Calculated properties

Task: estimate the ωB97X-V result for the gas-phase oxidative addition Ru(PhEt) + SiH4 → RuH(PhEt)(SiH3) (PhEt: ethylbenzene).
Answer: Hirshfeld partial charge on the Ru atom of the first reactant 0.20 e

Task: estimate the scalar-relativistic PBE0 result for the S + K system (two neutral atoms in free space) (lowest electronic state found, relative to the separate atoms) (remark: not checked against measurements).
Answer: V(r = 0.45 Å) 969.4 eV, V(r = 0.5 Å) 729.0 eV, V(r = 0.6 Å) 444.8 eV, V(r = 0.7 Å) 293.4 eV, V(r = 0.8 Å) 198.4 eV and V(r = 0.9 Å) 129.7 eV

Task: estimate the HSE06 on r2SCAN geometries result for an In atom (bonded to 5 O; 2.78 Å from the defect) at an O vacancy (charge +2; the missing O was bonded to 2 In, 1 Ga and 1 Zn; nearest metals Zn at 2.0 Å, In at 2.4 Å, Ga at 2.6 Å, In at 2.8 Å and Zn at 3.2 Å) in amorphous InGaZnO4 cooled from the melt at 3 K/ps (remark: such values missed their lab check, which had only other elements; a learned potential made the glass; the sign means little, as η is near 1).
Answer: C_Q (e²qQ/h) of ¹¹⁵In -268 MHz

Task: estimate the harmonic transition-state theory on RPBE//rev-vdW-DF2 result for the reaction CoCp(CO)2* + H* → Co(CO)2* + CpH* on Co/Si-terminated CoSi2(110) (remark: the saddle is only one stage's, and another may be higher; DFT didn't follow the whole path).
Answer: log10 of the site-normalized forward rate constant in s⁻¹ at unit coverages, 200 °C 7.0, log10 of the site-normalized forward rate constant in s⁻¹ at unit coverages, 300 °C 8.2, log10 of the site-normalized forward rate constant in s⁻¹ at unit coverages, 400 °C 9.0 and log10 of the backward rate constant in site⁻¹ s⁻¹ at 300 °C and unit coverages 0.9

Task: estimate the optB88-vdW//rev-vdW-DF2 result for the reaction Ti(N(CH3)2)4(g) + 3/2 [AlI3]2(g) + 5/2 H2(g) → Al3Ti(s) + 4 CH3NCH2(g) + 9 HI(g) (remark: this method missed its lab check, putting depositions too far uphill).
Answer: ΔE_rxn (electronic) 15.54 eV, free energy of reaction, ΔG_r, at 200 °C and a partial pressure of 1 bar for each gas 9.07 eV, free energy of reaction, ΔG_r, at 300 °C and a partial pressure of 1 bar for each gas 7.92 eV and free energy of reaction, ΔG_r, at 400 °C and a partial pressure of 1 bar for each gas 6.78 eV

Task: estimate the optB88-vdW//r2SCAN+rVV10 result for methoxo(methyl)bis(methylcyclopentadienyl)hafnium adsorbed on amorphous HfO2 film surface with an areal OH density of 6.7/nm² (1.19 nm² cell) (remark: not checked against measurements; one patch of a glass that a learned potential made).
Answer: non-dissociative adsorption energy (negative if bound) -1.71 eV

Task: estimate the B2GP-PLYP-D3(BJ)//ωB97X-D3(BJ) result for dissociative electron ionisation of an isolated TaClBr2 molecule into TaClBr⁺, atomic bromine and 2 outgoing electrons (remark: not checked against measurements; a ground state's spin is unsure).
Answer: thermochemical onset at 0 K 11.74 eV

Q: What does RPBE ΔSCF on r2SCAN+rVV10 geometries give for an O atom (bonded to H and C, and to Ta of the surface; donating an H bond to O) of intact adsorbed hexafluoroacetylacetone (enol) on structurally distorted (100)-oriented cubic TaN with a bare surface (coverage 0.65 per nm²) (remark: not checked against measurements; the thin slab distorts; the surface is metastable, as it has a lower form; the slab is probably too thin, so it may be 0.4 eV off)?
A: The core-level O 1s binding-energy shift (relative to O bonded to H and C in gaseous Hhfac, after adding the adsorbate-free surface's work function) is -3.37 eV.

Task: estimate the ωB97X-D3(BJ) result for the gas-phase ligand exchange Al(CH3CH(CH3)O)(CH3)2 + AlCl3 → Al(CH3CH(CH3)O)(CH3)Cl + Al(CH3)Cl2.
Answer: length of the new aluminum–chlorine bond in the first reaction product 2.11 angstrom, Mayer bond order of the new Al-Cl bond in the first product 1.14, Hirshfeld charge of Al in the first product 0.60 e, Al-C distance (new bond, second product) 1.93 angstrom, Mayer bond index for the Al-C bond formed in the second product 1.13 and Hirshfeld charge at the Al center of the second product 0.56 e

Q: What does LAK on r2SCAN geometries give for P42/mnm SnO2 with [As_Sn] = 1.7×10²¹ cm⁻³ (6.25% of Sn sites) (periodic array of neutral dopants, at the undoped r2SCAN lattice, no spin-orbit coupling) (remark: not checked against measurements; the Fermi level is uncertain)?
A: The Fermi energy E_F above the conduction-band minimum (CBM) is 1.330 eV.

Task: estimate the r2SCAN ΔSCF on r2SCAN+rVV10 geometries result for a C atom (bonded to H, 2 C and Ru, and to Ir of the surface) of intact adsorbed Ru(EtCp)2 on Ir(111) with a quarter monolayer of O adsorbed at fcc hollows in a (2×2) pattern (coverage 0.98 per nm²) (remark: not checked against measurements; partly dissociated, with a bond stretched by over 18%).
Answer: C 1s BE shift from Ru(EtCp)2 vapor (reference atom: C bonded to H, 2 C and Ru, with heavy neighbors at 1.43, 1.43 and 2.18 Å), with the work function of the surface before adsorption added 0.73 eV, initial-state part of the C 1s shift (relative to C bonded to H, 2 C and Ru in gaseous Ru(EtCp)2, 1.43, 1.43 and 2.18 Å from its heavy neighbours, after adding the adsorbate-free surface's work function) 2.78 eV and final-state (screening) part of the C 1s shift (relative to C bonded to H, 2 C and Ru in gaseous Ru(EtCp)2, 1.43, 1.43 and 2.18 Å from its heavy neighbours, after adding the adsorbate-free surface's work function) -2.05 eV

Q: What does rev-vdW-DF2//r2SCAN+rVV10 give for the removal of one surface atom as Ti(g) on initially bare TiN(100) after replacing 5.6 N per nm² with O (0.71 nm² cell) (remark: not checked against measurements; an upper bound)?
A: The energy required for removal at the least strongly held site found, any ligands being taken from the surface is 7.58 eV.

Q: What does r²SCAN give for Co at the Σ5 (310)[001] symmetric tilt grain boundary in fcc Cu (most stable site, one solute atom per 0.81 nm²)?
A: The closest Co-Cu separation at the solute atom is 2.58 angstrom, the net Bader charge of the Co solute is 0.33 e, the on-site moment of the Co solute by Hirshfeld population analysis is 1.98 μ_B and the volume of the Voronoi polyhedron around the Co solute is 14.2 Å^3.

Task: estimate the rev-vdW-DF2 result for the reaction CH3OH* → CH3O* + H* on Mo(110) precovered with 7.1 F per nm² (1.12 nm² cell) (remark: this method missed its lab check on clean surfaces' barriers; the barrier may be too high, as the path starts above the reactants' lowest state; the layer rearranges into a higher form than its reference, and a lower one may exist).
Answer: barrier height from the adsorbed reactant to the transition state 0.58 eV, transition-state energy relative to the separately adsorbed products 1.68 eV and change in transition-state energy from the clean surface, with both energies relative to the gas 0.25 eV

Q: What does r²SCAN give for wurtzite-type AlN substituted with beryllium on 6.25% of the cation sites and compensating nitrogen vacancies on 2.08% of the nitrogen sites (stress-free, one quasi-random Al45Be3N47 cell, single domain) (remark: not checked against measurements)?
A: The stress-form piezoelectric constant (e33) is 1.48 C/m2, the stress-form piezoelectric constant (e31) is -0.51 C/m2, the stress-form piezoelectric constant (e15) is -0.26 C/m2 and the e31,f piezoelectric coefficient of a substrate-clamped film is -0.94 C/m2.

Task: estimate the LDA on r2SCAN+rVV10 geometries result for a free-standing (101) film of 5 cation layers cut from tetragonal (P42/nmc) ZrO2 (indexed on a 3.6 × 3.6 × 5.2 Å cell, with 3 H2O taken up on each face per 45 Å² cell) (remark: the same calculation in r2SCAN+rVV10 missed its lab check).
Answer: surface energy (mean of both faces, relative to the crystal and free H2O at 0 K) -0.18 J m⁻² and adsorption energy per H2O relative to the bare film (negative if favorable) -1.509 eV

Task: estimate the r2SCAN+rVV10 result for the reaction O-TaCl4* + H → O-TaCl3* + HCl (ligand's removal by a hydrogen atom; following O-H* + TaCl5 → O-TaCl4* + HCl; the grafted Ta is bonded to one O and one OH of the surface) on (101) surface of α-cristobalite SiO2 with 4.9 Q³ silanols per nm² (1.63 nm² cell).
Answer: saddle-point distance R(H···Cl) of the bond formed in the reaction 2.02 angstrom, TS bond length of the scissile Ta-Cl bond 2.28 angstrom and imaginary wavenumber of the transition state (lower limit) 442 1/cm

Task: estimate the HSE06 on r2SCAN+rVV10 geometries result for Gd substituting for Al at the 180° domain wall on (10-10) in wurtzite AlN (the zigzag inversion boundary IDB*, charge 0, one defect per 93 Å² of wall) (remark: not checked against measurements).
Answer: E_b to the domain wall (positive if attractive) 0.032 eV and abs(ΔE) between the two domains 0.000 eV

Task: estimate the r2SCAN+rVV10 result for HfF4 adsorbed on an amorphous Si2N2O surface terminated with 1.7 NH2, 3.4 OH and 3.4 NH groups per nm² (coverage 0.85 per nm², intact) (remark: one small patch, and a learned potential made the glass; the surface is metastable, as it has a lower form).
Answer: E_def,surf 0.78 eV, energy cost of distorting the adsorbate from its free geometry to its adsorbed geometry 0.62 eV, interaction energy between the distorted adsorbate and distorted surface -3.31 eV, adsorption energy contribution from nonlocal vdW correlation -0.27 eV, ΔZPE_ads 0.02 eV and highest adsorbate harmonic frequency 656 1/cm

Q: What does ωB97X-D3(BJ) give for the pre-reactive complex for gas-phase ligand exchange between Zn(C2H5)2 and Al(CH3)3 to form Zn(C2H5)(CH3) and Al(C2H5)(CH3)2 (singlet)?
A: The interatomic distance R(Zn-C) for the bond cleaved during the reaction is 2.06 angstrom, the Zn-C MBO (bond broken on reaction) is 0.73, the interatomic distance R(Al-C) for the bond cleaved during the reaction is 2.01 angstrom, the Al-C MBO (bond broken on reaction) is 0.92, the Zn–C distance (bond formed in the reaction) is 2.61 angstrom and the MBO(Zn–C) for the bond formed during the reaction is 0.16.

Q: What does r2SCAN on HSE06 geometries give for Zn(Al) in corundum (Al2O3) (charge 0, spin 1/2, about C1 symmetry, nucleus: O with 4 Al at 1.86 to 1.99 Å, 2.65 Å from the atom with the most spin)?
A: The ¹⁷O NQCC is 1.62 MHz and the local spin population from Voronoi analysis is 0.044 electrons.

Task: estimate the PBE0-D3(BJ) on r2SCAN+rVV10 geometries result for the reaction P-O + H2 → P-H + H-O of one molecule with one P-O bond in Si28B6P4O75 model of BPSG with three B and two P for every 14 Si (at one 1.57 Å bond picked for a low product, with the attacked P bonded to 4 O, and the leaving O to 1 P and 1 Si at an angle of 163° to the bond) (remark: the same calculation in r2SCAN+rVV10 missed its lab check on reaction energies; the glass is a bond-switching model).
Answer: energy of reaction from the separated gas molecule and glass, negative when energetically favored -0.28 eV

Q: What does optB88-vdW//rev-vdW-DF2 give for the reaction Ru(cymene)(chd)* → Ru(cyclo[C(CH(CH3)2)CHCHC(CH2)CHCH])(chd)* + H* on Ru(0001) (chd: 1,3-cyclohexadiene, cymene: p-cymene) (remark: the same calculation in rev-vdW-DF2 missed its lab check)?
A: The barrier height from the adsorbed reactant to the transition state is 0.42 eV and the E_a,app (from the gas-phase reactant) is -1.34 eV.

Q: What does harmonic transition-state theory on RPBE//rev-vdW-DF2 give for CH3OH* → CH3O* + H* on Pt(111)?
A: The base-10 logarithm of the forward reaction rate constant in s⁻¹ at 200 °C is 3.8, the base-10 logarithm of the forward reaction rate constant in s⁻¹ at 300 °C is 5.3, the base-10 logarithm of the forward reaction rate constant in s⁻¹ at 400 °C is 6.3, the log10 of the backward rate constant in site⁻¹ s⁻¹ at 300 °C and unit coverages is 12.3 and the log10 of the reactive sticking coefficient at 300 °C is -11.6.

Q: What does ωB97M-V/SMD//B3LYP-D4 give for the first intermediate in the aqueous cleavage of the Si-Si bond of SiF-Si at a corner of a ten-atom cage cut from silicon and capped with H, as on a (111) face (a cluster model of silicon) by OH⁻ (3 further explicit waters, etchant at 1 mol/L, associative path; at this point: adduct)?
A: The Wiberg index of the scissile Si–Si bond to the leaving group is 0.91, the IAO net charge q(Si) of the central atom is 0.80 e, the leaving-silicon IAO charge is 0.15 e and the Si-O WBO (newly formed bond) is 0.66.

Q: What does ωB97M-V/SMD//B3LYP-D4 with 12 explicit outer waters give for [CoF3(H2O)3](aq) (octahedral, singlet)?
A: The Σq_IAO(outer H2O) is 0.21 e.

Q: What does HSE06 give for Pt(Si) in diamond cubic Si (Fd-3m) (in its lowest form at each charge) (remark: the spin is unsure)?
A: The (0/-1) charge transition level above the VBM at -1.5% hydrostatic volume change is 0.905 eV, the (0/-1) charge transition level above the VBM at +1.5% hydrostatic volume change is 0.901 eV, the charge transition level ε(0/-1) relative to the VBM at +2% biaxial strain in the (001) plane, most favorable defect orientation is 0.654 eV, the ε(0/-1) − E_VBM for the lowest-energy orientation under [110] uniaxial stress at -1% strain is 0.840 eV and the ε(0/-1) − E_VBM for the lowest-energy orientation under [110] uniaxial stress at +1% strain is 0.864 eV.

Q: What does DD-RSH-CAM give for Cr(Al) in AlIn3As4 (P-43m) (an ordered alloy) (remark: this method missed its lab check on levels)?
A: The PL band width W(300 K) for electron capture by the 0 state is 0.24 eV.

Task: estimate the RPBE//rev-vdW-DF2 result for *SiCl2OCH(CH2N(CH3)2)(CH3) → *SiClOCH(CH2N(CH3)2)(CH3) + *Cl on NiSi(111) (Ni/Si-term.) (remark: not checked against measurements).
Answer: energy of reaction with all species adsorbed separately -0.68 eV

Task: estimate the PBE0-D3(BJ)//ωB97X-D3(BJ) result for dissociative electron attachment to gas-phase MoH2F2 yielding MoHF2⁻ + H (remark: not checked against measurements; a ground state's spin is unsure).
Answer: thermochemical onset at 0 K 1.17 eV

Task: estimate the CCSD(T)//ωB97X-D3(BJ) result for the gas-phase dissociation Ir(OMe)3 → Ir(OMe)2 + OCH3 (remark: not checked against measurements; a ground state's spin is unsure).
Answer: bond dissociation energy at 0 K 2.80 eV

Q: What does scalar-relativistic CCSD(T) give for the Ba + Ba system (two neutral atoms in free space) (lowest electronic state found, relative to the separate atoms) (remark: not checked against measurements; less sure, as one determinant describes the pair poorly)?
A: The V(r = 1.2 Å) is 183.9 eV, the V(r = 3 Å) is 1.182 eV and the V(r = 3.25 Å) is 0.919 eV.